Relaxed structures from a DFT study of Zn on Si's site near the interface of amorphous SiO2 on amorphous InGaZnO4

They can include metastable forms and reference structures, such as a clean host or a free molecule. Learned potentials proposed many of the starting structures, and made any amorphous part.

A periodic cell (Ga20In20O150Si34Zn21, charge +1, net moment 1 μB), relaxed in r2SCAN:
245
Lattice="11 0 0 0 11 0 0 0 26.3236" pbc="T T T"
O 6.788 4.646 0.123
O 7.669 10.143 0.141
Si 2.872 7.692 0.183
Si 9.347 10.168 0.169
O 6.716 2.001 0.344
O 9.822 0.631 0.527
Zn 8.876 2.241 0.567
Zn 0.425 5.737 0.603
Ga 6.283 0.272 0.729
O 2.224 2.401 0.687
O 1.32 7.543 0.684
O 9.514 6.1 0.806
In 5.173 5.961 0.908
O 6.649 7.459 0.856
O 2.458 10.446 0.941
O 9.831 9.061 1.269
O 3.988 7.909 1.373
In 8.517 7.465 1.946
Zn 2.756 3.853 2.085
Ga 0.528 8.57 2.141
O 8.968 3.241 2.205
In 1.858 0.912 2.257
O 0.951 4.725 2.266
O 5.943 10.803 2.441
O 4.182 5.222 2.605
Zn 4.563 9.295 2.612
Ga 10.595 3.594 2.94
O 5.878 2.75 3.134
O 10.439 7.295 3.136
O 0.588 10.293 3.104
O 1.973 8.149 3.285
O 0.408 2.018 3.364
O 3.054 2.398 3.439
Zn 7.744 2.445 3.44
O 3.425 10.69 3.452
Zn 3.472 6.936 3.653
O 7.915 8.489 3.672
Ga 5.463 4.428 3.754
O 6.905 5.578 3.86
Zn 7.272 10.262 3.852
In 4.907 1.105 4.014
Zn 0.632 5.962 4.026
O 8.442 0.791 4.211
O 4.94 8.123 4.228
Ga 2.035 9.753 4.259
In 10.526 0.585 4.638
O 10.246 4.49 4.565
Zn 6.624 7.332 4.872
In 9.679 8.148 4.888
O 2.321 6.032 4.963
Ga 2.443 2.13 5.196
O 6.047 10.816 5.281
O 1.626 0.49 5.433
O 4.684 4.52 5.43
In 8.279 4.904 5.39
O 7.186 3.114 5.556
O 10.516 9.779 5.716
O 2.608 8.979 5.825
O 4.151 1.823 5.92
O 8.38 6.902 5.902
Zn 4.853 9.249 5.944
O 0.076 6.974 6.104
In 7.824 1.199 6.347
O 9.999 1.813 6.307
O 1.778 3.486 6.302
Ga 3.079 4.919 6.295
Zn 10.774 3.603 6.359
Ga 1.806 7.468 6.522
Ga 5.563 3.479 6.73
O 6.084 7.92 6.948
O 9.359 4.741 7.307
In 1.945 10.437 7.317
O 8.125 10.431 7.389
O 2.927 6.33 7.464
O 6.059 1.806 7.611
Ga 9.953 6.562 7.562
Zn 9.99 9.775 7.609
O 4.197 10.117 7.615
Ga 4.436 0.937 7.661
O 6.517 4.88 7.66
Ga 7.435 8.785 7.85
O 3.931 3.858 7.897
O 2.682 1.219 8.248
O 1.471 8.562 8.227
Zn 10.268 1.607 8.339
O 9.143 8.079 8.264
Ga 2.313 2.992 8.449
Zn 5.594 6.57 8.353
O 8.407 2.195 8.455
O 0.231 10.95 8.47
Ga 7.903 4.013 8.604
O 0.476 3.191 8.756
O 0.308 6.094 8.809
Ga 6.745 1.475 9.421
In 2.245 6.913 9.417
O 4.309 7.593 9.505
O 6.805 9.102 9.576
O 4.983 0.703 9.717
Ga 10.731 4.608 9.697
In 4.718 9.588 9.724
Zn 4.77 4.072 9.829
O 6.562 3.301 9.938
O 8.898 4.842 9.957
Zn 0.871 9.593 9.993
O 3.061 3.02 10.249
O 6.277 6.116 10.449
O 3.479 5.529 10.632
O 2.807 10.088 10.743
O 7.636 0.72 10.847
In 8.318 9.681 10.855
O 10.294 10.306 10.902
In 3.109 1.1 10.968
O 1.38 7.962 11.109
Ga 7.913 5.836 11.232
O 0.525 4.941 11.339
Ga 4.766 6.727 11.317
O 9.766 2.491 11.451
Zn 2.352 4.24 11.57
O 8.98 7.267 11.667
In 7.737 2.671 11.807
Ga 10.581 0.874 11.861
O 1.27 1.589 12.007
O 4.762 8.485 12.042
In 0.115 6.887 12.347
O 5.723 2.526 12.386
Zn 10.598 3.797 12.634
O 7.605 4.643 12.613
In 2.696 8.907 12.705
O 7.572 9.505 12.796
O 3.612 1.102 13.055
O 4.532 5.737 13.186
O 2.151 6.868 13.45
O 9.936 0.046 13.459
O 2.429 4.164 13.51
Zn 8.516 7.933 13.501
Ga 5.778 9.204 13.5
Si 5.107 1.541 13.55
O 5.951 0.153 13.682
O 10.255 5.473 13.66
O 10.404 8.376 13.72
O 1.393 10.144 13.742
Zn 7.929 0.223 13.759
In 5.943 4.224 13.893
In 1.936 2.015 14.031
Si 3.063 5.623 13.952
O 8.251 2.125 14.066
O 10.902 2.677 14.175
Si 10.866 9.868 14.15
O 6.708 7.751 14.383
O 4.107 9.225 14.484
O 5.043 2.547 14.794
Si 9.515 2.55 15.013
Si 9.811 5.459 15.201
O 6.326 5.315 15.548
O 8.693 6.615 15.477
O 9.199 4.031 15.623
O 3.224 5.629 15.607
Si 7.039 6.722 15.612
O 10.498 10.019 15.737
O 2.163 2.084 16.031
Si 4.108 9.706 16.042
O 0.163 5.766 16.092
O 5.477 10.537 16.249
O 9.809 1.556 16.254
O 8.009 10.751 16.373
O 2.842 10.585 16.497
Si 9.608 0.003 16.644
O 6.68 7.413 17.027
O 4.227 8.448 17.04
Si 6.627 0.2 17.133
O 4.426 3.773 17.109
Si 3.679 5.153 17.062
Si 2.577 1.051 17.171
O 6.416 1.804 17.203
Si 0.531 5.651 17.625
Si 5.134 2.542 17.88
Si 5.305 7.572 17.856
O 3.925 1.466 18.018
O 2.119 4.949 17.994
O 4.467 6.177 18.018
O 10.014 10.764 18.184
O 1.389 0.945 18.277
O 0.68 7.104 18.303
O 10.508 4.656 18.367
O 6.632 10.64 18.645
Si 0.01 0.701 19.06
O 10.156 2.08 19.28
O 5.738 3.152 19.273
O 5.816 8.207 19.255
O 2.761 8.334 19.536
Si 10.464 3.61 19.622
Si 1.393 7.5 19.711
Si 2.148 4.626 19.77
Si 6.041 9.726 19.826
O 0.998 3.598 20.144
O 3.486 3.911 20.122
O 4.544 10.145 20.304
O 1.812 6.065 20.388
O 0.332 0.004 20.477
Si 5.058 3.929 20.515
O 0.407 8.36 20.646
O 9.458 4.235 20.712
O 5.414 5.48 20.732
Si 3.546 8.988 20.826
O 6.987 9.896 21.113
Si 0.802 9.769 21.401
O 4.303 7.8 21.619
O 2.394 9.721 21.697
O 5.293 3.103 21.871
Si 5.288 6.547 21.977
O 6.833 7.09 22.048
Si 9.12 4.044 22.279
O 7.877 3.038 22.403
Si 7.002 10.445 22.648
O 6.325 0.911 22.785
O 0.087 9.872 22.827
Si 6.419 2.507 22.856
O 9.181 8.097 22.864
O 10.436 3.522 23.047
O 8.734 5.467 23.006
O 8.573 10.662 23.026
O 2.498 2.918 23.096
Si 8.05 6.973 23.061
O 4.848 5.841 23.326
Si 9.652 9.544 23.454
O 6.3 9.398 23.632
O 6.118 3.057 24.35
O 2.833 3.223 24.364
Zn 3.889 4.929 24.606
O 7.594 6.998 24.631
Si 10.708 3.488 24.659
O 2.858 0.664 25.012
O 0.568 2.134 24.957
O 9.779 9.525 25.06
O 0.373 4.823 25.232
O 9.201 3.375 25.332
Si 2.095 2.024 25.449
O 3.048 8.86 25.358
In 6.461 8.653 25.48
In 8.518 5.356 25.569
Si 5.992 3.299 25.95
Si 3.317 10.376 25.919
O 3.424 6.254 25.954
O 4.968 10.393 26.092
O 4.495 3.794 26.284

A periodic cell (Ga20In20O150Si34Zn21), relaxed in r2SCAN:
245
Lattice="11 0 0 0 11 0 0 0 26.3236" pbc="T T T"
O 6.578 1.768 0.244
O 6.404 4.43 0.204
Si 9.463 10.331 0.15
O 7.849 10.151 0.419
O 4.516 10.292 0.436
O 1.482 7.462 0.542
Zn 0.2 5.987 0.583
Ga 6.208 0.007 0.726
Zn 8.58 2.093 0.669
O 6.503 7.61 0.725
O 9.97 0.746 0.753
O 1.796 10.351 0.751
O 2.266 2.448 0.935
O 10.157 9.108 0.968
O 9.288 6.189 1.086
In 5.429 5.963 1.362
In 8.412 7.976 1.448
In 0.921 1.017 1.65
Ga 0.911 8.782 1.872
O 8.74 3.414 2.074
Zn 2.386 3.929 2.188
O 0.662 4.859 2.186
O 3.752 5.428 2.486
O 6.037 10.819 2.533
Zn 4.4 9.618 2.553
O 2.614 8.68 2.806
Ga 10.327 3.767 2.899
O 5.682 2.821 3.11
O 10.981 7.646 3.129
O 0.541 10.426 3.123
O 0.26 2.215 3.229
O 6.291 5.604 3.279
O 8.04 8.667 3.339
O 3.422 0.183 3.389
Zn 7.555 2.798 3.462
Ga 4.815 4.347 3.721
Zn 3.421 7.127 3.679
Zn 7.505 10.433 3.787
O 3.09 3.292 3.858
Zn 0.614 5.997 3.893
In 5.081 1.122 4.102
O 8.434 1.116 4.108
Ga 2.119 10.134 4.1
Zn 6.624 7.339 4.176
O 4.956 8.318 4.178
O 10.135 4.646 4.55
In 10.514 0.763 4.605
In 9.705 8.216 4.667
O 2.238 6.234 4.939
Ga 2.523 2.284 5.243
O 6.305 10.883 5.342
O 1.586 0.711 5.419
O 8.133 6.998 5.35
O 7.17 3.262 5.478
O 4.736 4.795 5.53
In 8.181 5.039 5.635
O 2.264 9.146 5.63
O 9.787 10.043 5.605
O 4.232 1.914 5.944
Zn 5.179 9.264 5.949
O 10.952 7.199 6.143
In 7.883 1.28 6.283
O 10.016 2.002 6.257
Zn 10.809 3.792 6.284
Ga 3.063 5.073 6.266
O 1.815 3.618 6.439
Ga 1.734 7.602 6.456
Ga 5.555 3.579 6.739
O 6.192 8.053 7.147
O 9.474 4.949 7.325
In 2.04 10.538 7.264
O 2.833 6.46 7.413
O 4.218 10.159 7.446
O 6.164 1.922 7.55
Zn 9.92 9.967 7.536
O 6.681 4.947 7.61
Ga 4.573 0.961 7.685
Ga 10.101 6.709 7.717
O 4.034 3.983 7.949
O 7.95 10.777 7.872
Ga 7.457 8.974 8.036
O 9.176 8.235 8.184
O 1.541 8.662 8.219
O 0.273 0.046 8.298
O 2.802 1.292 8.271
Zn 10.409 1.749 8.26
O 8.562 2.308 8.439
Ga 2.416 3.085 8.445
Zn 5.77 6.623 8.423
Ga 7.929 4.037 8.688
O 0.584 3.257 8.848
O 0.364 6.186 8.951
Ga 7.037 1.299 9.258
In 2.329 6.991 9.413
O 4.387 7.601 9.495
O 5.18 0.634 9.582
Ga 10.78 4.637 9.769
O 6.89 8.992 9.799
In 4.81 9.572 9.761
O 6.653 3.22 9.898
Zn 4.882 4.055 9.882
Zn 0.943 9.611 9.935
O 8.949 4.937 9.951
O 3.177 3.049 10.261
O 6.297 6.032 10.453
O 3.47 5.566 10.613
O 2.895 10.117 10.698
O 10.381 10.375 10.76
O 7.772 0.687 10.861
In 3.153 1.122 10.902
In 8.455 9.636 10.982
O 1.437 8.024 11.122
Ga 7.949 5.844 11.274
Ga 4.793 6.696 11.341
O 9.794 2.585 11.429
O 0.55 4.946 11.415
Zn 2.39 4.247 11.567
Ga 10.604 0.947 11.745
In 7.742 2.646 11.75
O 9.037 7.257 11.712
O 1.306 1.622 11.915
O 4.8 8.481 12.032
O 5.735 2.514 12.335
In 0.238 6.876 12.393
O 7.697 4.607 12.619
Zn 10.554 3.849 12.719
In 2.744 8.954 12.725
O 7.676 9.46 12.905
O 3.633 1.084 12.991
O 4.645 5.681 13.084
O 9.965 0.068 13.3
O 2.277 6.869 13.385
Si 5.134 1.5 13.489
O 2.518 4.158 13.498
Ga 5.829 9.154 13.502
O 5.963 0.1 13.561
Zn 8.614 7.867 13.591
O 10.504 8.415 13.648
Zn 7.943 0.237 13.7
O 10.462 5.496 13.82
O 1.423 10.229 13.75
In 6.023 4.157 13.918
Si 3.189 5.616 13.899
In 1.928 1.97 13.953
O 8.247 2.097 14.072
Si 10.873 9.93 14.075
O 10.888 2.627 14.18
O 6.692 7.661 14.334
O 4.16 9.183 14.5
O 5.146 2.455 14.765
Si 9.505 2.522 15.036
Si 9.873 5.442 15.323
O 8.742 6.636 15.391
O 6.455 5.243 15.546
O 3.489 5.711 15.488
O 9.176 4.013 15.598
Si 7.085 6.683 15.578
O 10.321 10.046 15.609
O 2.158 1.977 15.93
Si 4.144 9.679 16.059
O 5.42 10.656 16.23
O 9.748 1.528 16.29
O 0.009 5.687 16.442
O 2.814 10.474 16.475
O 7.903 10.776 16.562
Si 9.516 10.971 16.657
O 4.449 3.743 16.948
Si 3.704 5.152 16.993
O 6.779 7.409 16.98
Si 2.526 0.962 17.092
O 4.354 8.466 17.1
Si 6.501 0.232 17.267
O 6.335 1.834 17.453
O 2.25 4.995 17.687
Si 0.661 5.192 17.83
Si 5.414 7.492 17.837
Si 4.957 2.579 17.915
O 4.622 6.097 17.944
O 3.805 1.444 17.987
O 1.313 0.824 18.143
O 10.009 10.549 18.126
O 10.982 3.821 18.368
O 6.326 10.586 18.742
Si 0.1 0.319 19.041
O 0.374 6.313 18.961
O 5.926 8.053 19.274
O 5.21 3.273 19.363
O 10.306 1.59 19.647
Si 10.782 3.11 19.805
Si 5.701 9.577 19.827
O 2.529 7.415 19.971
O 4.079 9.639 19.979
O 0.652 10.389 20.214
Si 1.068 6.785 20.326
O 1.192 3.072 20.626
O 9.685 3.901 20.686
Si 4.988 3.891 20.813
Si 3.386 8.469 20.862
O 0.175 7.943 21.006
O 3.463 4.308 21.137
O 5.804 5.276 21.072
O 6.297 9.89 21.28
O 1.218 5.568 21.395
Si 0.78 9.385 21.453
Si 1.94 4.133 21.564
O 4.521 7.624 21.642
O 5.366 2.769 21.895
O 2.338 9.189 21.863
Si 5.631 6.54 22.071
Si 9.199 3.846 22.22
O 7.927 2.865 22.325
O 7.103 7.22 22.254
O 8.887 5.358 22.689
O 10.984 9.941 22.718
O 8.369 10.179 22.714
Si 6.753 10.229 22.796
Si 6.524 2.35 22.92
O 6.41 0.775 23.16
O 10.368 3.297 23.184
O 1.821 3.659 23.163
Si 8.325 6.753 23.228
O 9.436 7.907 23.407
Si 9.622 9.52 23.445
O 5.18 6.099 23.585
O 2.981 3.444 24.045
O 6.13 9.341 23.981
Zn 3.527 5.331 24.131
O 6.282 3.116 24.324
O 2.153 6.522 24.486
O 7.697 6.504 24.718
Si 10.659 3.469 24.782
O 9.77 10.142 24.921
In 5.842 7.646 25.033
O 2.938 0.838 25.219
O 2.894 9.039 25.168
O 0.921 2.572 25.254
O 10.674 5.007 25.31
O 9.163 3.055 25.436
Si 2.595 2.419 25.591
Si 2.61 7.491 25.659
Si 5.793 3.054 25.856
O 4.188 3.065 25.952
In 8.468 4.998 25.984
Si 3.043 10.421 26.015
O 4.117 6.917 26.137

A periodic cell (Ga20In20O150Si34Zn21), relaxed in r2SCAN:
245
Lattice="11 0 0 0 11 0 0 0 26.3236" pbc="T T T"
O 4.577 3.087 0.053
O 6.522 4.646 0.095
Si 9.529 10.249 0.14
O 6.661 1.713 0.374
O 7.912 10.126 0.363
Zn 8.747 2.12 0.54
Zn 0.31 5.803 0.525
O 4.615 10.13 0.475
O 10.088 0.728 0.561
O 1.49 7.369 0.63
O 9.425 6.184 0.841
O 6.532 7.622 0.827
O 1.875 10.247 0.836
Ga 6.28 10.975 0.778
O 2.069 2.348 0.899
O 10.184 9.139 1.134
In 5.51 5.891 1.395
In 8.486 7.883 1.453
In 0.904 0.83 1.765
Ga 0.925 8.646 1.959
O 8.877 3.253 2.101
Zn 2.465 3.836 2.19
O 0.729 4.742 2.188
O 3.825 5.33 2.523
Zn 4.478 9.488 2.588
O 6.091 10.731 2.575
Ga 10.426 3.636 2.942
O 2.64 8.561 2.862
O 5.773 2.727 3.143
O 10.961 7.495 3.146
O 0.57 10.282 3.219
O 0.346 2.085 3.321
O 6.374 5.511 3.329
O 3.465 0.067 3.387
Zn 7.642 2.626 3.431
O 8.084 8.562 3.359
Ga 4.897 4.248 3.731
Zn 3.474 7.009 3.707
O 3.176 3.116 3.811
Zn 7.531 10.321 3.837
Zn 0.652 5.887 3.929
In 5.101 1.045 4.11
Ga 2.188 10.019 4.141
O 8.492 0.986 4.169
Zn 6.667 7.263 4.21
O 4.993 8.226 4.201
O 10.191 4.536 4.574
In 10.559 0.654 4.708
In 9.734 8.123 4.695
O 2.272 6.136 4.964
Ga 2.55 2.207 5.244
O 8.169 6.909 5.398
O 6.312 10.802 5.371
O 1.642 0.615 5.457
O 7.198 3.161 5.511
O 4.752 4.699 5.529
In 8.206 4.938 5.585
O 2.363 9.053 5.676
O 9.887 9.916 5.666
O 4.252 1.833 5.961
Zn 5.171 9.199 5.976
O 10.984 7.09 6.147
In 7.892 1.2 6.328
O 10.035 1.912 6.325
Zn 10.823 3.702 6.349
Ga 3.101 4.997 6.308
O 1.835 3.541 6.428
Ga 1.756 7.521 6.476
Ga 5.587 3.516 6.752
O 6.195 7.988 7.151
O 9.452 4.867 7.331
In 2.056 10.464 7.296
O 2.872 6.401 7.439
O 4.24 10.107 7.506
O 6.167 1.855 7.589
O 6.665 4.898 7.621
Zn 9.946 9.872 7.597
Ga 4.564 0.92 7.703
Ga 10.089 6.63 7.707
O 4.027 3.919 7.94
O 8.018 10.688 7.859
Ga 7.463 8.914 8.034
O 9.168 8.141 8.206
O 1.516 8.598 8.213
O 2.792 1.238 8.289
Zn 10.381 1.663 8.33
Ga 2.399 3.03 8.441
Zn 5.753 6.587 8.437
O 0.293 10.979 8.357
O 8.545 2.264 8.488
Ga 7.942 4.017 8.68
O 0.56 3.21 8.828
O 0.373 6.116 8.923
Ga 6.98 1.341 9.33
In 2.309 6.96 9.422
O 4.362 7.59 9.514
O 5.141 0.635 9.634
Ga 10.772 4.592 9.768
O 6.867 8.987 9.79
In 4.794 9.56 9.772
O 6.636 3.23 9.914
Zn 4.856 4.048 9.88
Zn 0.916 9.611 9.946
O 8.943 4.928 9.959
O 3.145 3.034 10.255
O 6.282 6.043 10.447
O 3.476 5.543 10.609
O 2.865 10.1 10.709
O 10.341 10.362 10.792
O 7.733 0.691 10.902
In 3.144 1.106 10.897
In 8.413 9.632 10.988
O 1.399 8.017 11.105
Ga 7.932 5.855 11.262
Ga 4.778 6.704 11.338
O 9.774 2.579 11.417
O 0.544 4.948 11.402
Zn 2.377 4.243 11.556
O 8.993 7.292 11.694
Ga 10.571 0.936 11.762
In 7.726 2.666 11.782
O 1.279 1.604 11.904
O 4.771 8.489 12.045
O 5.707 2.529 12.336
In 0.183 6.9 12.366
O 7.646 4.634 12.616
Zn 10.537 3.858 12.686
In 2.71 8.961 12.724
O 7.636 9.473 12.913
O 3.613 1.095 12.988
O 4.604 5.707 13.087
O 9.938 0.082 13.338
O 2.225 6.884 13.369
Si 5.109 1.517 13.493
O 2.482 4.176 13.485
Ga 5.788 9.177 13.516
O 5.937 0.119 13.591
Zn 8.565 7.878 13.59
Zn 7.915 0.247 13.707
O 10.311 5.525 13.723
O 10.457 8.421 13.669
O 1.388 10.222 13.759
In 1.898 1.99 13.918
In 5.977 4.185 13.917
Si 3.141 5.638 13.887
O 8.224 2.12 14.051
Si 10.84 9.931 14.103
O 10.864 2.667 14.163
O 6.639 7.679 14.337
O 4.118 9.227 14.516
O 5.131 2.474 14.769
Si 9.48 2.555 15.012
Si 9.803 5.474 15.254
O 8.679 6.664 15.412
O 3.424 5.746 15.478
O 9.138 4.042 15.578
O 6.405 5.264 15.554
Si 7.018 6.711 15.591
O 10.309 10.059 15.648
O 2.187 2.059 15.876
Si 4.085 9.728 16.074
O 9.734 1.565 16.264
O 0.037 5.736 16.254
O 5.383 10.672 16.28
O 2.759 10.544 16.475
O 7.883 10.829 16.546
Si 9.498 0.016 16.664
O 4.402 3.772 16.909
Si 3.633 5.167 16.974
O 6.676 7.445 16.983
Si 2.49 1.049 17.057
O 4.246 8.508 17.116
Si 6.487 0.263 17.283
O 6.293 1.863 17.483
O 2.171 4.981 17.659
Si 0.617 5.406 17.714
Si 5.306 7.526 17.84
Si 4.907 2.624 17.898
O 4.524 6.124 17.938
O 3.761 1.487 17.98
O 1.234 1.015 18.063
O 9.987 10.675 18.162
O 10.748 4.245 18.433
O 0.466 6.755 18.592
O 6.405 10.594 18.756
Si 0.024 0.595 19.004
O 5.107 3.365 19.328
O 5.809 8.079 19.281
O 10.151 1.88 19.454
Si 10.539 3.396 19.783
O 2.57 7.761 19.823
Si 5.789 9.606 19.864
Si 1.062 7.185 20.012
O 4.208 9.862 20.159
O 0.627 10.876 20.301
O 0.914 3.35 20.652
O 9.385 4.047 20.717
O 0.143 8.338 20.661
Si 4.779 3.977 20.76
Si 3.38 8.681 20.892
O 3.247 4.42 21.018
O 1.086 5.933 21.042
O 5.597 5.342 21.07
O 6.555 9.773 21.262
Si 1.711 4.504 21.429
Si 0.726 9.682 21.36
O 4.38 7.706 21.709
O 5.113 2.836 21.836
O 2.259 9.397 21.82
Si 5.473 6.582 22.104
O 6.991 7.18 22.18
O 7.706 2.874 22.343
Si 8.985 3.833 22.267
O 10.87 10.065 22.651
Si 6.259 2.342 22.848
Si 6.686 10.227 22.82
O 8.742 5.306 22.928
O 6.164 0.751 22.957
O 10.229 3.215 23.107
O 1.608 4.332 23.062
O 9.403 7.924 23.069
O 8.282 10.319 23.08
Si 8.224 6.83 23.155
Si 9.602 9.501 23.442
O 5.082 6.117 23.624
O 5.953 9.318 23.921
Si 0.412 3.748 24.077
Zn 3.508 5.158 24.194
O 5.865 3.008 24.252
O 1.196 2.487 24.747
O 2.162 6.359 24.685
O 7.717 6.799 24.703
O 9.94 9.766 24.992
In 5.801 7.705 25.139
O 10.787 4.705 25.226
O 2.906 8.931 25.224
O 3.057 0.711 25.33
O 3.567 3.425 25.321
O 8.105 3.136 25.375
Si 2.485 2.187 25.664
In 8.577 5.098 25.679
Si 6.357 3.102 25.796
Si 2.646 7.397 25.78
Si 3.125 10.275 26.111
O 4.155 6.916 26.274

A periodic cell (Ga20In20O150Si34Zn21, charge -1, net moment 1 μB), relaxed in r2SCAN:
245
Lattice="11 0 0 0 11 0 0 0 26.3236" pbc="T T T"
O 6.327 4.283 0.101
Si 9.322 10.07 0.116
O 4.604 10.319 0.1
Si 2.877 7.417 0.206
O 6.795 1.643 0.281
O 6.737 7.05 0.346
O 7.705 9.886 0.255
O 4.312 2.603 0.394
Zn 8.736 2.136 0.542
O 9.847 0.528 0.634
Zn 0.252 5.577 0.602
O 1.337 7.233 0.742
Ga 6.21 10.921 0.694
O 1.695 2.172 0.784
O 9.364 5.934 0.77
O 1.922 10.072 0.982
In 5.166 5.813 1.141
O 9.992 8.947 1.091
O 4 7.701 1.4
In 8.492 7.531 1.64
In 0.73 0.61 1.742
Zn 2.413 3.508 2.071
Ga 0.603 8.44 2.064
O 8.801 3.149 2.181
O 0.696 4.585 2.282
O 3.656 5.043 2.473
O 5.917 10.626 2.471
Zn 4.44 9.217 2.584
Ga 10.379 3.488 2.993
O 6.185 5.484 3.048
O 5.739 2.584 3.102
O 10.424 7.23 3.07
O 2 8.163 3.244
O 0.346 10.132 3.232
O 0.246 1.908 3.336
O 7.82 8.434 3.349
O 3.382 10.638 3.413
Zn 7.581 2.444 3.453
Ga 4.883 4.137 3.591
Zn 3.332 6.8 3.564
O 3.14 2.667 3.683
Zn 7.3 10.216 3.789
Zn 0.519 5.825 3.92
In 4.834 0.954 3.989
O 8.373 0.796 4.188
Zn 6.445 7.069 4.174
Ga 1.985 9.791 4.191
O 4.793 8.035 4.257
O 10.118 4.385 4.632
In 10.438 0.524 4.728
In 9.486 7.995 4.763
O 2.15 5.978 4.97
Ga 2.426 2.056 5.234
O 7.956 6.718 5.345
O 6.106 10.718 5.309
O 4.65 4.531 5.413
O 1.524 0.457 5.469
O 7.107 3.044 5.497
In 8.188 4.774 5.62
O 9.863 9.754 5.684
O 2.364 8.962 5.795
O 4.142 1.709 5.959
Zn 5.002 9.096 5.972
O 10.892 6.998 6.131
In 7.735 1.052 6.299
O 9.896 1.787 6.345
Ga 3.034 4.882 6.282
O 1.756 3.413 6.395
Zn 10.75 3.551 6.399
Ga 1.697 7.384 6.413
Ga 5.505 3.414 6.691
O 6.129 7.947 7.161
In 1.971 10.358 7.349
O 9.385 4.786 7.371
O 2.825 6.307 7.419
O 6.073 1.774 7.595
O 6.574 4.811 7.591
Zn 9.914 9.743 7.604
O 4.19 10.026 7.592
Ga 4.461 0.847 7.686
Ga 10.067 6.539 7.734
O 8.017 10.578 7.784
O 3.936 3.827 7.882
Ga 7.405 8.851 8.047
O 9.092 8.02 8.2
O 2.696 1.149 8.287
O 1.403 8.51 8.269
Zn 10.226 1.544 8.361
Ga 2.302 2.93 8.419
Zn 5.719 6.529 8.416
O 0.197 10.893 8.406
O 8.432 2.232 8.536
Ga 7.878 4 8.69
O 0.462 3.115 8.796
O 0.365 6.005 8.914
Ga 6.822 1.415 9.378
In 2.286 6.903 9.405
O 4.332 7.555 9.512
O 5.036 0.646 9.686
Zn 4.748 4.012 9.824
Ga 10.746 4.502 9.79
O 6.851 9.036 9.81
In 4.754 9.54 9.781
O 6.538 3.267 9.935
O 8.921 4.861 9.983
Zn 0.865 9.566 9.999
O 3.05 2.991 10.227
O 6.344 6.111 10.421
O 3.511 5.487 10.605
O 2.836 10.085 10.758
O 7.65 0.743 10.887
O 10.352 10.389 10.921
In 3.125 1.091 10.979
In 8.38 9.756 10.99
O 1.417 7.967 11.112
Ga 7.964 5.87 11.267
Ga 4.813 6.69 11.306
O 0.552 4.929 11.399
O 9.796 2.543 11.471
Zn 2.376 4.218 11.578
O 9.049 7.284 11.708
In 7.749 2.667 11.812
Ga 10.637 0.941 11.92
O 1.324 1.643 12.042
O 4.825 8.497 12
O 5.738 2.579 12.393
In 0.2 6.908 12.393
O 7.681 4.642 12.618
Zn 10.539 3.88 12.695
In 2.768 8.933 12.72
O 7.71 9.54 12.947
O 3.646 1.131 13.059
O 4.655 5.733 13.075
O 2.275 6.89 13.396
O 10.004 0.095 13.499
Si 5.15 1.551 13.538
O 2.552 4.197 13.51
Ga 5.875 9.196 13.453
O 6.011 0.175 13.598
Zn 8.615 7.907 13.57
O 10.346 5.545 13.742
O 10.496 8.424 13.75
O 1.464 10.172 13.756
In 6.016 4.216 13.935
Si 3.213 5.661 13.907
Zn 7.976 0.259 13.963
In 1.996 2.093 14.072
O 8.305 2.179 14.118
O 10.947 2.745 14.176
Si 10.94 9.918 14.19
O 6.698 7.654 14.261
O 4.256 9.223 14.464
O 5.125 2.515 14.814
Si 9.579 2.635 15.048
Si 9.869 5.55 15.286
O 8.722 6.714 15.427
O 3.543 5.748 15.488
O 9.243 4.108 15.649
O 6.476 5.282 15.566
Si 7.063 6.742 15.564
O 10.554 10.092 15.777
Si 4.268 9.794 15.991
O 2.115 2.152 16.08
O 0.105 5.901 16.242
O 3.017 10.742 16.242
O 5.621 10.655 16.218
O 9.934 1.65 16.27
O 8.088 10.944 16.359
Si 9.698 0.116 16.686
O 6.698 7.524 16.92
Si 3.697 5.245 17.029
Si 2.672 1.072 17.115
O 4.495 3.865 17.056
O 4.304 8.619 17.084
Si 6.701 0.345 17.175
O 6.445 1.932 17.388
O 2.2 5.106 17.635
Si 0.72 5.748 17.723
Si 5.361 7.647 17.827
O 3.955 1.549 18.007
Si 5.106 2.696 17.967
O 4.565 6.256 17.963
O 1.595 0.551 18.2
O 10.052 10.918 18.242
O 0.81 7.247 18.334
O 10.739 4.85 18.646
O 6.79 10.665 18.628
Si 0.234 0.752 19.012
O 10.812 2.29 18.981
O 5.934 8.243 19.222
O 5.496 3.366 19.404
O 2.868 8.345 19.6
Si 10.673 3.674 19.76
Si 1.427 7.617 19.776
Si 6.139 9.764 19.789
O 4.636 10.247 20.166
O 3.251 4.23 20.362
O 0.431 0.265 20.532
O 9.261 3.618 20.567
O 1.599 6.288 20.634
O 0.47 8.665 20.557
Si 4.811 4.092 20.695
Si 3.643 9.132 20.791
O 0.804 3.849 20.88
O 5.357 5.565 21.114
O 7.036 9.889 21.11
Si 2.027 4.849 21.248
Si 0.925 9.988 21.385
O 2.522 9.928 21.645
O 4.479 8.062 21.659
O 5.069 3.126 21.964
O 7.03 7.314 21.963
Si 9.019 4.059 22.097
O 9.089 5.677 22.102
Si 5.46 6.845 22.111
O 6.493 1.034 22.517
O 7.594 3.506 22.634
Si 7.123 10.552 22.594
Si 8.396 6.967 22.738
O 2.397 5.007 22.757
O 9.385 8.234 22.756
O 0.246 10.051 22.837
Si 6.269 2.579 22.869
O 8.712 10.785 22.866
O 10.181 3.573 23.102
Si 9.778 9.685 23.355
O 5.215 6.614 23.691
O 6.478 9.684 23.784
O 8.024 6.679 24.306
O 5.864 2.708 24.419
Si 10.677 3.498 24.633
Zn 2.583 4.94 24.571
O 0.583 2.152 24.766
In 6.294 7.961 24.823
O 3.068 3.086 24.98
O 9.814 9.69 24.963
O 2.537 0.443 25.192
O 0.546 4.755 25.189
Si 2.036 1.961 25.507
O 9.261 3.426 25.5
O 2.946 8.653 25.451
In 8.065 5.193 25.744
Si 5.747 2.799 26.013
O 3.433 6.003 25.958
Si 3.02 10.175 26.087
